Simulation summary

RPBE run on Cu solute at the (11-21)[1-100] STGB in hcp Ru, with 1.19 solute atoms per square nanometre (remark: the same calculation in r2SCAN missed its lab check) finished: energy change on moving the solute from its most stable bulk Ru site to the most stable segregation site (negative if bound) = -0.50 eV